Relaxed structures from a DFT study of interstitial Co in HfZrO4 (P21)

They can include metastable forms and reference structures, such as a clean host or a free molecule. Learned potentials proposed many of the starting structures, and made any amorphous part.

A periodic cell (CoHf16O64Zr16, charge -1), relaxed in r2SCAN with forces of up to 0.16 eV/Å left:
97
Lattice="-0.0046 0 10.5321 10.0993 0 5.2652 -0.0023 10.1551 5.266" pbc="T T T"
O 2.136 0.669 1.924
Zr 1.197 2.544 2.455
O 2.908 3.233 3.341
O 0.162 1.316 3.862
O 5.22 1.253 3.852
O 0.208 6.363 3.888
O 0.196 3.823 4.06
O 2.817 0.772 4.535
O 7.893 0.752 4.575
O 2.881 5.782 4.59
Hf 3.874 2.527 5.097
Hf 1.168 5.084 5.417
Hf 1.146 0.091 5.463
O 2.189 3.284 5.948
O 2.211 8.371 5.937
O 7.263 3.27 5.965
O 4.843 1.233 6.438
O 9.899 1.276 6.463
O 4.848 6.34 6.476
O 4.877 3.775 6.653
O 7.195 0.678 7.184
O 2.142 0.797 7.204
O 2.147 5.774 7.192
O 7.157 5.751 7.215
Zr 1.173 7.62 7.604
Zr 6.227 2.507 7.729
Zr 1.176 2.594 7.739
Zr 6.227 7.619 7.733
Zr 8.915 0.018 8.06
Zr 3.888 5.05 8.061
Zr 8.909 5.077 8.088
Zr 3.852 10.146 8.076
O 2.922 3.196 8.572
O 7.943 3.208 8.594
O 7.932 8.328 8.612
O 2.867 8.276 8.653
O 5.208 1.229 9.1
O 0.179 1.307 9.137
O 5.284 6.328 9.153
O 0.26 6.413 9.194
O 5.291 3.768 9.312
O 0.205 3.859 9.332
O 5.229 8.872 9.329
O 0.131 8.98 9.304
O 2.847 0.718 9.822
O 7.879 0.746 9.83
O 7.914 5.794 9.846
O 3.034 5.551 9.862
Co 1.466 7.66 10.095
Hf 3.875 2.529 10.339
Hf 8.916 2.553 10.349
Hf 8.941 7.627 10.329
Hf 3.927 7.507 10.391
Hf 1.158 0.014 10.67
Hf 6.233 5.046 10.707
Hf 6.222 10.119 10.699
Hf 1.211 5.125 10.75
O 2.209 3.23 11.233
O 7.24 3.252 11.229
O 7.258 8.32 11.225
O 2.396 8.63 11.365
O 4.841 1.258 11.722
O 9.883 6.353 11.741
O 9.867 1.319 11.755
O 4.874 6.304 11.779
O 4.876 3.784 11.935
O 9.907 3.841 11.923
O 9.885 8.902 11.874
O 4.934 8.853 11.965
O 7.186 0.695 12.462
O 2.156 5.726 12.512
O 7.219 5.743 12.464
Zr 1.172 7.584 12.865
Zr 6.235 2.528 13.004
Zr 6.262 7.605 13.021
Zr 8.913 0.031 13.344
Zr 3.822 10.111 13.298
Zr 3.891 5.058 13.355
Zr 8.931 5.098 13.351
O 7.957 3.248 13.864
O 2.89 8.281 13.881
O 7.948 8.311 13.887
O 5.255 6.329 14.417
O 5.255 3.792 14.602
O 0.184 8.916 14.565
O 5.244 8.867 14.609
O 7.911 5.808 15.1
Hf 8.943 2.566 15.635
Hf 3.879 7.604 15.612
Hf 8.938 7.619 15.677
Hf 6.23 5.068 15.985
Hf 6.206 10.145 15.965
O 7.234 8.361 16.522
O 9.729 6.281 17.113
O 9.937 3.799 17.201
O 4.839 8.871 17.207
O 9.888 8.947 17.201

A periodic cell (CoHf16O64Zr16, charge -1), relaxed in r2SCAN with forces of up to 0.17 eV/Å left:
97
Lattice="-0.0046 0 10.5321 10.0993 0 5.2652 -0.0023 10.1551 5.266" pbc="T T T"
O 2.112 0.667 1.909
Zr 1.043 2.519 2.479
O 2.693 3.435 3.478
O 0.192 6.338 3.834
O 0.168 1.242 3.898
O 5.407 1.206 3.994
O 0.118 3.818 4.084
O 2.863 0.676 4.643
O 7.96 0.692 4.592
O 2.836 5.882 4.557
Hf 3.884 2.486 5.011
Hf 1.194 5.054 5.407
O 7.235 3.273 5.948
O 2.202 3.251 5.973
O 2.199 8.366 5.952
O 4.854 6.374 6.447
O 4.831 1.288 6.503
O 9.855 1.271 6.476
O 4.86 3.832 6.617
O 2.125 0.685 7.213
O 7.195 0.696 7.205
O 2.153 5.784 7.167
O 7.194 5.786 7.174
Zr 1.179 2.55 7.717
Zr 6.22 2.567 7.694
Zr 1.177 7.62 7.714
Zr 6.232 7.637 7.723
Zr 3.876 5.105 8.014
Zr 3.868 0.025 8.056
Zr 8.904 5.088 8.051
Zr 3.896 10.151 8.151
O 7.946 3.217 8.583
O 2.894 3.273 8.573
O 2.869 8.289 8.617
O 7.945 8.318 8.594
O 0.188 1.276 9.135
O 5.249 1.284 9.141
O 0.176 6.342 9.109
O 5.229 6.355 9.103
O 5.288 3.84 9.234
O 0.204 3.808 9.314
O 0.187 8.876 9.333
O 5.248 8.857 9.354
O 7.893 0.714 9.839
O 2.854 0.763 9.82
O 2.861 5.797 9.814
O 7.918 5.829 9.8
Hf 3.897 2.583 10.254
Hf 8.941 7.614 10.348
Hf 8.89 2.537 10.378
Hf 3.858 7.609 10.358
Hf 1.169 0.013 10.696
Hf 6.214 0.005 10.713
Hf 1.173 5.082 10.691
Hf 6.223 5.116 10.663
Hf 1.147 10.141 10.723
Hf 6.24 10.148 10.732
O 2.196 3.294 11.226
O 7.248 3.296 11.224
O 2.186 8.343 11.232
O 7.264 8.33 11.229
O 9.881 1.273 11.746
O 9.917 6.338 11.697
O 4.875 6.396 11.708
O 4.819 1.324 11.75
O 4.914 3.914 11.78
O 9.915 3.804 11.934
O 4.869 8.903 11.94
O 9.91 8.883 11.925
O 2.169 5.808 12.422
O 7.213 5.794 12.432
O 7.191 0.706 12.451
Co 3.429 2.292 12.746
Zr 6.15 2.555 12.996
Zr 1.186 7.625 12.999
Zr 6.225 7.625 12.989
Zr 8.903 0.016 13.338
Zr 3.868 5.068 13.306
Zr 8.904 5.069 13.316
Zr 8.899 10.142 13.334
O 7.926 3.253 13.883
O 2.893 8.346 13.862
O 7.944 8.31 13.865
O 5.234 6.352 14.382
O 5.239 3.832 14.572
O 0.198 8.884 14.59
O 5.246 8.903 14.592
O 7.896 5.815 15.09
Hf 8.909 2.545 15.599
Hf 3.864 7.637 15.611
Hf 8.922 7.607 15.619
Hf 6.203 5.089 15.946
O 7.246 8.358 16.482
O 9.9 6.355 16.987
O 9.876 3.83 17.157
O 4.874 8.912 17.199
O 9.908 8.885 17.203

A periodic cell (CoHf16O64Zr16, charge +2, atomic moments summing to 1 μB), relaxed in r2SCAN with forces of up to 0.15 eV/Å left:
97
Lattice="-0.0046 0 10.5321 10.0993 0 5.2652 -0.0023 10.1551 5.266" pbc="T T T"
O 2.195 0.674 1.921
Zr 1.248 2.512 2.482
Zr 3.919 0.023 2.812
O 2.943 3.222 3.348
O 0.189 6.311 3.757
O 0.234 1.271 3.89
O 5.29 1.259 3.884
O 0.228 3.794 4.074
O 2.85 5.816 4.546
O 2.887 0.73 4.567
O 7.954 0.689 4.567
Hf 3.925 2.522 5.112
Hf 1.213 5.043 5.414
O 2.257 3.282 5.97
O 7.312 3.281 5.999
O 2.192 8.34 5.965
O 9.95 1.199 6.487
O 4.9 1.261 6.474
O 4.865 6.336 6.455
O 4.914 3.793 6.678
O 2.186 0.693 7.181
O 7.248 0.697 7.177
O 2.181 5.774 7.172
O 7.238 5.798 7.169
Zr 1.248 2.512 7.742
Zr 6.27 2.526 7.738
Zr 6.218 7.612 7.698
Zr 1.315 7.585 7.774
Zr 8.932 5.01 7.996
Zr 3.903 5.065 8.05
Zr 3.884 0.027 8.066
Zr 8.953 0.081 8.115
O 7.937 8.359 8.518
O 2.939 3.242 8.622
O 7.984 3.202 8.626
O 2.953 8.342 8.615
O 0.153 6.323 9.042
O 0.224 1.255 9.137
O 5.256 1.269 9.142
O 5.246 6.339 9.118
O 5.301 3.819 9.345
O 5.297 8.876 9.327
O 0.227 3.766 9.364
O 0.179 8.866 9.355
O 2.864 0.747 9.832
O 7.919 0.763 9.843
O 2.849 5.843 9.791
O 7.904 5.801 9.754
Hf 8.94 7.576 10.082
Hf 3.916 7.612 10.348
Hf 3.928 2.545 10.37
Hf 8.966 2.549 10.388
Hf 1.231 5.039 10.696
Hf 6.257 5.087 10.68
Hf 1.2 10.131 10.693
Hf 6.269 10.147 10.696
O 2.259 3.273 11.249
O 2.227 8.336 11.207
O 7.303 8.281 11.227
O 7.344 3.388 11.303
O 9.901 6.341 11.627
O 4.884 1.278 11.745
O 9.939 1.256 11.733
O 4.9 6.341 11.735
O 4.924 3.817 11.932
O 4.856 8.901 11.904
O 9.994 3.778 11.954
O 9.867 8.785 12.052
O 7.24 0.731 12.432
O 2.205 5.768 12.428
O 7.355 5.952 12.508
Co 8.651 7.394 12.523
Zr 6.244 2.528 13.003
Zr 1.24 7.607 12.961
Zr 6.059 7.651 13.032
Zr 8.961 0.032 13.294
Zr 3.876 5.044 13.334
Zr 8.949 4.9 13.39
O 7.961 3.169 13.929
O 2.928 8.316 13.863
O 7.85 8.38 13.889
O 5.225 6.333 14.397
O 5.281 3.797 14.601
O 0.243 8.881 14.568
O 5.231 8.896 14.599
O 7.923 5.781 15.107
Hf 3.869 7.606 15.632
Hf 8.96 2.471 15.67
Hf 8.943 7.577 15.667
Hf 6.253 5.057 15.975
Hf 1.23 10.138 15.953
Hf 6.244 10.15 15.972
O 7.255 8.351 16.46
O 9.952 6.303 16.94
O 9.975 3.745 17.209
O 4.868 8.886 17.187
O 9.941 8.858 17.204

A periodic cell (CoHf16O64Zr16, charge +2, atomic moments summing to 1 μB), relaxed in r2SCAN with forces of up to 0.25 eV/Å left:
97
Lattice="-0.0046 0 10.5321 10.0993 0 5.2652 -0.0023 10.1551 5.266" pbc="T T T"
O 2.187 0.72 1.905
Zr 1.164 2.519 2.439
O 2.872 3.28 3.248
O 5.198 1.22 3.685
O 0.168 1.241 3.854
O 0.229 6.312 3.898
O 0.24 3.779 4.068
O 2.83 0.715 4.483
O 7.888 0.742 4.542
O 2.91 5.735 4.594
Hf 3.873 2.488 4.824
Hf 1.221 5.045 5.441
O 2.254 3.196 5.97
O 7.26 3.264 5.966
O 2.266 8.352 6.037
O 4.896 1.298 6.243
O 9.905 1.24 6.457
O 4.896 6.263 6.508
O 4.838 3.717 6.793
O 7.233 0.688 7.168
O 2.293 0.851 7.223
O 7.24 5.737 7.201
O 2.195 5.758 7.193
Co 3.68 2.257 7.314
Zr 6.374 2.499 7.75
Zr 1.023 2.555 7.751
Zr 1.211 7.579 7.754
Zr 6.294 7.559 7.787
Zr 3.861 10.063 7.991
Zr 3.906 5.134 8.124
Zr 8.957 5.077 8.089
O 2.812 3.265 8.615
O 7.995 3.266 8.628
O 7.981 8.297 8.643
O 2.913 8.272 8.658
O 5.015 1.318 8.844
O 0.175 1.238 9.128
O 0.193 6.326 9.154
O 5.269 6.335 9.178
O 0.187 3.798 9.327
O 5.228 3.784 9.377
O 0.242 8.872 9.358
O 5.263 8.856 9.362
O 2.838 0.661 9.849
O 7.832 0.789 9.772
O 7.919 5.806 9.839
O 2.859 5.825 9.852
Hf 3.883 2.474 10.387
Hf 8.951 2.525 10.352
Hf 3.907 7.613 10.403
Hf 8.961 7.577 10.398
Hf 1.195 5.046 10.712
Hf 6.239 5.041 10.709
Hf 1.199 10.147 10.688
Hf 6.258 10.107 10.679
O 2.196 3.251 11.188
O 7.282 3.268 11.223
O 7.304 8.351 11.262
O 2.307 8.47 11.352
O 4.938 1.192 11.591
O 9.943 1.244 11.73
O 4.877 6.325 11.755
O 9.945 6.317 11.752
O 4.878 3.758 11.949
O 9.905 3.802 11.905
O 9.951 8.847 11.966
O 4.937 8.858 11.973
O 7.271 0.671 12.437
O 2.18 5.786 12.442
O 7.23 5.777 12.459
Zr 6.282 2.507 12.954
Zr 1.167 7.572 13.014
Zr 6.287 7.587 13.024
Zr 3.905 5.097 13.311
Zr 8.921 5.08 13.335
Zr 8.936 10.127 13.32
Zr 3.805 9.9 13.39
O 7.967 3.23 13.865
O 7.957 8.332 13.929
O 2.88 8.174 13.97
O 5.271 6.332 14.424
O 5.288 3.789 14.576
O 0.222 8.851 14.618
O 5.244 8.863 14.653
O 7.907 5.811 15.104
Hf 8.924 2.517 15.626
Hf 8.98 7.592 15.643
Hf 3.906 7.531 15.701
Hf 6.271 5.045 15.963
Hf 6.32 10.038 16.004
Hf 1.185 10.115 15.99
O 7.317 8.316 16.551
O 9.928 6.332 17.022
O 9.917 3.79 17.192
O 4.931 8.789 17.244
O 9.963 8.87 17.207
Zr 8.929 10.106 18.614

A periodic cell (CoHf32O128Zr32, charge +4, atomic moments summing to 0.9 μB), relaxed in r2SCAN:
193
Lattice="10.1016 -10.1551 -0.0009 -10.1016 -10.1551 0.0009 -10.097 0 -10.5312" pbc="T T T"
Hf -13.965 -15.235 -10.362
Hf -8.923 -15.217 -10.338
Hf -13.96 -10.161 -10.326
Hf -18.986 -10.146 -10.302
Hf -8.929 -10.143 -10.32
Hf -13.982 -5.077 -10.34
Hf -8.924 -5.061 -10.346
Hf -3.865 -10.185 -9.99
O -7.892 -17.018 -9.809
O -12.929 -11.953 -9.795
O -7.859 -11.918 -9.781
O -2.846 -6.891 -9.809
O -12.92 -6.823 -9.814
O -7.87 -6.844 -9.808
O -7.886 -1.786 -9.807
O -2.767 -11.928 -9.699
O -10.286 -13.953 -9.312
O -5.218 -13.961 -9.311
O -15.339 -8.89 -9.307
O -10.279 -8.873 -9.303
O -5.261 -8.869 -9.274
O -0.217 -8.89 -9.326
O -10.33 -3.797 -9.333
O -5.243 -3.82 -9.343
O -10.292 -16.502 -9.134
O -5.219 -16.496 -9.123
O -10.261 -11.409 -9.101
O -0.149 -11.421 -9.086
O -10.257 -6.334 -9.112
O -5.225 -6.347 -9.139
O -15.294 -11.434 -9.036
O -5.176 -11.442 -8.939
O -7.938 -19.594 -8.58
O -12.989 -14.53 -8.62
O -7.926 -14.504 -8.599
O -2.857 -14.526 -8.633
O -12.962 -9.414 -8.596
O -7.93 -9.432 -8.588
O -7.963 -4.359 -8.612
O -2.819 -9.367 -8.498
Zr -8.903 -17.753 -8.05
Zr -13.941 -12.729 -8.042
Zr -8.903 -12.678 -8.032
Zr -13.969 -7.61 -8.047
Zr -8.919 -7.613 -8.032
Zr -3.87 -7.564 -8.01
Zr -8.927 -2.542 -8.041
Zr -3.824 -12.743 -7.944
Zr -6.256 -5.107 -7.786
Zr -11.27 -15.221 -7.723
Zr -6.244 -15.239 -7.714
Zr -16.331 -10.153 -7.693
Zr -1.125 -10.151 -7.662
Zr -11.277 -10.14 -7.713
Zr -11.284 -5.089 -7.712
Zr -6.256 -10.143 -7.645
O -7.201 -17.059 -7.177
O -12.252 -6.908 -7.16
O -7.201 -6.933 -7.176
O -2.167 -6.869 -7.156
O -7.237 -1.84 -7.178
O -7.22 -11.962 -7.125
O -2.134 -11.962 -7.127
O -12.292 -11.933 -7.145
O -9.912 -13.964 -6.661
O -14.941 -8.924 -6.673
O -9.932 -3.816 -6.651
O -4.91 -3.847 -6.711
O -4.879 -13.987 -6.637
O -9.916 -8.883 -6.64
O -4.851 -8.883 -6.624
O 0.205 -8.879 -6.641
O -9.903 -16.498 -6.469
O -4.841 -16.519 -6.453
O -4.867 -6.352 -6.479
O -9.899 -11.418 -6.441
O -4.845 -11.437 -6.363
O 0.235 -11.431 -6.413
O -9.902 -6.349 -6.449
O -4.941 -1.307 -6.264
O -7.25 -14.488 -5.95
O -2.229 -14.457 -5.974
O 2.849 -9.388 -5.96
O -7.299 -4.378 -6.002
O -2.221 -4.299 -6.006
O -12.289 -9.406 -5.9
O -7.243 -9.397 -5.91
O -2.166 -9.429 -5.916
Hf -6.335 -2.67 -5.502
Hf -6.218 -17.781 -5.424
Hf -11.239 -12.707 -5.437
Hf -6.215 -12.69 -5.387
Hf -1.169 -12.686 -5.396
Hf -11.27 -7.606 -5.429
Hf -6.212 -7.603 -5.404
Hf -1.183 -7.621 -5.418
Hf -3.871 -5.103 -5.164
Hf -8.917 -15.241 -5.105
Hf -3.891 -15.212 -5.09
Hf -13.952 -10.191 -5.107
Hf -8.897 -10.164 -5.084
Hf 1.178 -10.119 -5.083
Hf -8.975 -5.089 -5.077
Hf -3.863 -10.141 -5.043
O -2.883 -6.918 -4.585
O 2.207 -6.868 -4.553
O -2.842 -17.021 -4.541
O -7.881 -11.945 -4.521
O -2.816 -11.937 -4.503
O -7.889 -6.85 -4.525
O -2.794 -1.867 -4.549
O 2.398 -11.808 -4.437
O 4.904 -8.881 -4.101
O -5.179 -3.699 -4.085
O -5.243 -13.947 -4.035
O -0.184 -13.947 -4.034
O -10.269 -8.863 -4.045
O -5.253 -8.857 -4.021
O -0.195 -8.872 -4.041
O -0.194 -3.81 -4.047
O -5.248 -16.47 -3.865
O -5.237 -6.29 -3.869
O -0.19 -6.342 -3.864
O -0.18 -16.491 -3.848
O -10.238 -11.43 -3.823
O -5.208 -11.409 -3.79
O -0.109 -11.42 -3.832
O 2.196 -14.461 -3.384
O -2.838 -4.527 -3.423
O -2.786 -19.561 -3.294
O -7.953 -14.539 -3.324
O -2.898 -14.543 -3.331
O 5.379 -11.193 -3.322
O -7.971 -9.449 -3.287
O -2.883 -9.422 -3.297
O 2.136 -9.373 -3.345
Zr -3.876 -17.639 -2.823
Zr -8.863 -12.717 -2.775
Zr -3.855 -12.684 -2.757
Zr 1.189 -12.682 -2.752
Zr -8.884 -7.572 -2.784
Zr -3.867 -7.586 -2.778
Zr 1.172 -7.576 -2.788
Zr -3.739 -2.879 -2.741
Zr 3.706 -10.161 -2.464
Zr -11.018 -10.087 -2.485
Zr -6.277 -5.089 -2.457
Zr -1.11 -5.104 -2.45
Zr -6.241 -15.217 -2.447
Zr -1.187 -15.21 -2.445
Zr -6.222 -10.136 -2.43
Zr -1.175 -10.141 -2.445
Co 6.499 -10.378 -2.004
O -2.324 -1.551 -1.989
O -2.155 -17.067 -1.885
O -7.207 -11.981 -1.886
O -2.136 -11.978 -1.891
O 2.945 -11.971 -1.869
O -7.206 -6.879 -1.887
O -2.154 -6.87 -1.886
O 2.904 -6.922 -1.896
O 5.332 -8.993 -1.533
O -4.866 -13.984 -1.386
O 0.188 -13.951 -1.393
O -4.861 -8.873 -1.374
O 0.201 -8.873 -1.378
O -4.957 -3.82 -1.395
O 0.154 -3.787 -1.362
O -9.909 -8.836 -1.329
O -4.851 -16.549 -1.197
O 0.197 -16.475 -1.184
O -9.945 -11.406 -1.177
O 0.232 -11.419 -1.169
O -4.85 -6.333 -1.188
O 0.197 -6.327 -1.185
O -4.859 -11.427 -1.137
O 5.348 -11.389 -0.915
O -2.368 -4.067 -0.878
O 7.754 -9.556 -0.776
O -2.193 -14.486 -0.69
O 2.817 -14.451 -0.689
O -7.249 -9.396 -0.669
O -2.187 -9.41 -0.671
O 2.891 -9.404 -0.687
O 2.837 -4.326 -0.7
Hf -1.149 -17.704 -0.123
Hf -6.219 -12.698 -0.139
Hf -1.163 -12.684 -0.147
Hf 3.86 -12.719 -0.1
Hf -6.203 -7.616 -0.133
Hf -1.175 -7.63 -0.142
Hf 3.841 -7.599 -0.128
Hf -1.142 -2.515 -0.092

A periodic cell (CoHf32O128Zr32, charge +5, atomic moments summing to 1.8 μB), relaxed in r2SCAN:
193
Lattice="10.1016 -10.1551 -0.0009 -10.1016 -10.1551 0.0009 -10.097 0 -10.5312" pbc="T T T"
Hf -13.937 -15.287 -10.443
Hf -8.942 -15.227 -10.387
Hf -8.922 -10.17 -10.393
Hf -3.89 -10.169 -10.408
Hf -19.065 -10.082 -10.415
Hf -13.933 -10.141 -10.407
Hf -13.98 -5.088 -10.395
Hf -8.961 -5.059 -10.431
O -7.911 -17.035 -9.852
O -7.909 -11.95 -9.863
O -2.846 -11.946 -9.862
O -12.996 -11.958 -9.843
O -12.936 -6.869 -9.838
O -2.798 -6.838 -9.844
O -7.754 -2.03 -9.721
O -7.702 -6.585 -9.649
O -5.467 -3.866 -9.579
O -10.343 -13.962 -9.361
O -5.244 -13.975 -9.4
O -10.292 -8.868 -9.352
O -5.241 -8.895 -9.353
O -15.349 -8.943 -9.341
O -0.196 -8.86 -9.349
O -10.255 -3.795 -9.335
O -5.238 -16.53 -9.153
O -10.297 -11.415 -9.161
O -5.238 -11.426 -9.164
O -0.174 -11.381 -9.201
O -5.113 -6.407 -9.16
O -10.244 -6.33 -9.167
O -10.286 -16.489 -9.142
O -15.441 -11.569 -9.037
O -7.947 -19.626 -8.652
O -13.096 -14.512 -8.664
O -7.959 -14.519 -8.655
O -7.936 -9.398 -8.659
O -2.884 -9.438 -8.651
O -2.899 -14.53 -8.643
O -13.001 -9.468 -8.639
Co -6.515 -2.806 -8.516
O -7.821 -4.134 -8.37
Zr -8.913 -17.75 -8.09
Zr -8.922 -12.687 -8.089
Zr -3.878 -12.682 -8.104
Zr -3.799 -7.665 -8.074
Zr -13.966 -7.605 -8.09
Zr -8.983 -7.646 -8.081
Zr -13.807 -12.685 -8.047
Zr -9.188 -2.482 -8.014
Zr -6.304 -5.456 -7.854
Zr -11.299 -15.22 -7.783
Zr -6.242 -15.228 -7.776
Zr -11.263 -10.118 -7.757
Zr -6.231 -10.134 -7.763
Zr -11.349 -5.111 -7.754
Zr -1.204 -10.12 -7.747
Zr -16.323 -10.034 -7.725
O -7.204 -17.085 -7.208
O -7.219 -11.962 -7.232
O -2.119 -12.002 -7.245
O -12.228 -11.915 -7.193
O -12.255 -6.93 -7.214
O -2.194 -6.843 -7.154
O -5.396 -3.589 -7.181
O -7.293 -1.794 -7.22
O -7.267 -7.042 -7.112
O -9.994 -13.964 -6.702
O -4.891 -13.952 -6.734
O -14.955 -8.856 -6.673
O -9.909 -8.886 -6.676
O 0.185 -8.876 -6.686
O -4.869 -8.833 -6.668
O -9.962 -3.828 -6.667
O -9.921 -16.484 -6.504
O -4.861 -16.489 -6.499
O -14.974 -11.411 -6.452
O -9.901 -11.416 -6.494
O -4.843 -11.4 -6.514
O 0.169 -11.405 -6.476
O -9.928 -6.364 -6.484
O -4.928 -6.239 -6.458
O -2.404 -4.185 -6.108
O -7.286 -14.475 -6.03
O -2.218 -14.493 -6.001
O -12.302 -9.412 -5.989
O -7.223 -9.45 -5.958
O -2.216 -9.387 -6.018
O 2.853 -9.417 -6.001
O -7.326 -4.365 -5.893
Hf -6.235 -12.681 -5.489
Hf -1.126 -7.629 -5.456
Hf -6.213 -17.755 -5.447
Hf -11.272 -12.66 -5.449
Hf -1.215 -12.698 -5.44
Hf -11.303 -7.645 -5.431
Hf -6.242 -7.643 -5.375
Hf -6.209 -2.494 -5.398
Hf -8.93 -15.23 -5.136
Hf -3.895 -15.232 -5.141
Hf -8.915 -10.163 -5.117
Hf -13.971 -10.149 -5.107
Hf -3.894 -10.138 -5.131
Hf 1.174 -10.136 -5.102
Hf -9.07 -5.117 -5.072
Hf -3.767 -5.208 -5.041
O -2.86 -17.034 -4.587
O -7.926 -11.967 -4.605
O -2.864 -11.934 -4.618
O 2.199 -11.924 -4.617
O 2.221 -6.85 -4.569
O -2.845 -1.77 -4.577
O -2.803 -6.914 -4.54
O -7.895 -6.83 -4.539
O -5.17 -3.842 -4.285
O -5.261 -13.971 -4.148
O -0.228 -13.956 -4.062
O -10.295 -8.884 -4.066
O -5.236 -8.888 -4.058
O -0.2 -8.887 -4.084
O 4.846 -8.9 -4.083
O -0.229 -3.816 -4.117
O -5.231 -16.522 -3.896
O -0.207 -16.505 -3.868
O 4.853 -11.452 -3.87
O -10.301 -11.422 -3.891
O -5.252 -11.42 -3.911
O -0.181 -11.422 -3.893
O -0.171 -6.353 -3.882
O -5.191 -6.385 -3.834
O 2.21 -14.474 -3.456
O -2.891 -19.593 -3.362
O -7.962 -14.509 -3.394
O -2.896 -14.509 -3.395
O -2.899 -9.472 -3.362
O -7.929 -9.406 -3.38
O 2.156 -9.438 -3.376
O -2.867 -4.381 -3.361
Zr -8.971 -12.695 -2.867
Zr -3.845 -12.678 -2.887
Zr -3.861 -17.776 -2.824
Zr 1.175 -12.666 -2.819
Zr -8.925 -7.61 -2.811
Zr -3.842 -7.646 -2.755
Zr 1.184 -7.624 -2.822
Zr -3.855 -2.539 -2.838
Zr -6.269 -15.277 -2.573
Zr -1.212 -15.213 -2.481
Zr -11.295 -10.14 -2.484
Zr -6.226 -10.099 -2.526
Zr -1.18 -10.15 -2.503
Zr 3.866 -10.145 -2.487
Zr -6.241 -5.121 -2.493
Zr -1.174 -5.081 -2.489
O -7.274 -11.914 -2.009
O -2.155 -1.828 -1.952
O -2.183 -17.038 -1.928
O -2.164 -11.98 -1.945
O 2.866 -11.955 -1.944
O -7.208 -6.919 -1.922
O -2.135 -6.9 -1.925
O 2.858 -6.907 -1.898
O -4.905 -13.977 -1.544
O -4.904 -3.823 -1.504
O 0.172 -13.948 -1.431
O -9.905 -8.888 -1.4
O -4.874 -8.884 -1.398
O 0.16 -8.874 -1.423
O 5.223 -8.885 -1.417
O 0.158 -3.809 -1.438
O -4.823 -11.401 -1.274
O -4.881 -16.507 -1.228
O 0.188 -16.495 -1.228
O -9.876 -11.433 -1.205
O 0.185 -11.412 -1.235
O 5.241 -11.436 -1.234
O -4.859 -6.358 -1.199
O 0.232 -6.335 -1.194
O 2.816 -14.492 -0.775
O 2.78 -4.308 -0.817
O -2.227 -14.466 -0.737
O -7.251 -9.445 -0.721
O -2.224 -9.389 -0.728
O 2.822 -9.366 -0.728
O 7.899 -9.406 -0.729
O -2.21 -4.327 -0.725
Hf -6.209 -12.699 -0.531
Hf -1.168 -17.76 -0.201
Hf -1.166 -12.677 -0.21
Hf 3.862 -12.703 -0.212
Hf -6.236 -7.625 -0.173
Hf -1.175 -7.604 -0.188
Hf 3.886 -7.632 -0.201
Hf -1.207 -2.534 -0.222

A periodic cell (CoHf16O64Zr16, charge +5), relaxed in HSE06 with forces of up to 0.10 eV/Å left:
97
Lattice="-0.0046 0 10.5321 10.0993 0 5.2652 -0.0023 10.1551 5.266" pbc="T T T"
Zr 1.152 2.566 2.537
Zr 3.874 0.013 2.746
O 2.745 3.323 3.52
O 0.182 1.299 3.818
O 5.188 1.277 3.803
O 0.241 6.342 3.834
O 0.1 3.817 4.084
O 2.81 0.733 4.446
O 2.793 5.923 4.676
Hf 3.812 2.432 5.163
Hf 1.116 5.082 5.476
O 7.306 3.284 6.014
O 2.234 8.466 6.039
O 2.231 3.347 6.11
O 4.907 1.186 6.414
O 9.946 1.288 6.482
O 4.858 6.337 6.48
O 4.958 3.76 6.942
O 7.278 0.678 7.108
O 2.212 0.79 7.09
O 7.271 5.873 7.189
O 2.15 5.83 7.252
Zr 6.355 2.395 7.684
Zr 1.021 2.506 7.654
Zr 1.183 7.635 7.716
Zr 6.246 7.636 7.734
Zr 8.963 0.001 8.039
Zr 3.89 5.132 7.997
Zr 8.934 5.117 8.075
O 2.795 3.213 8.557
O 2.864 8.368 8.618
O 7.925 8.389 8.626
O 7.742 3.439 8.716
O 0.166 1.255 9.096
O 5.145 1.375 9.064
O 0.156 6.373 9.121
O 5.229 6.368 9.082
O 0.131 3.804 9.279
O 0.178 8.905 9.297
O 5.242 8.921 9.268
O 2.812 0.568 9.679
O 7.856 0.839 9.7
O 4.709 4.037 9.837
O 7.965 5.888 9.802
O 2.805 5.836 9.87
Hf 3.9 7.723 10.322
Hf 8.953 7.651 10.346
Hf 3.778 2.145 10.423
Hf 8.842 2.565 10.361
Hf 0.928 5.124 10.625
Hf 6.274 10.101 10.638
Hf 6.375 5.112 10.658
Hf 1.173 10.14 10.682
O 2.324 3.513 10.945
Co 3.596 4.82 11.133
O 7.254 8.319 11.242
O 7.132 3.313 11.26
O 2.221 8.375 11.262
O 4.736 6.204 11.613
O 4.976 1.226 11.725
O 9.898 1.276 11.681
O 9.895 6.366 11.75
O 9.826 3.816 11.921
O 4.895 8.799 11.901
O 9.93 8.906 11.91
O 2.385 1.071 12.188
O 4.638 3.802 12.228
O 2.337 5.567 12.327
O 7.289 0.806 12.408
O 7.151 5.818 12.444
Zr 6.238 2.521 13.046
Zr 1.192 7.67 13.021
Zr 6.281 7.654 13.041
Zr 3.863 10.106 13.22
Zr 8.858 5.11 13.327
Zr 3.866 5.089 13.738
O 2.93 8.258 13.84
O 7.862 3.314 13.899
O 7.92 8.373 13.896
O 5.283 6.391 14.462
O 0.231 8.883 14.549
O 5.256 8.957 14.552
O 5.147 3.802 14.816
O 7.899 0.763 15.04
O 7.931 5.829 15.106
Hf 8.901 2.5 15.603
Hf 8.925 7.65 15.638
Hf 3.903 7.708 15.664
Hf 6.304 10.136 15.945
Hf 1.129 10.143 15.95
Hf 6.292 5.074 16.054
O 7.287 8.42 16.527
O 9.936 6.394 17.049
O 9.973 3.823 17.204
O 4.894 8.888 17.189
O 9.95 8.901 17.197
Zr 8.901 10.14 18.558
